First-principles data

1. Cd3BeS3Se (space group R3m, rhombohedral): PET-OMAD-S (machine-learned potential) (remark: without LO-TO splitting) top zone-centre optical mode 474 1/cm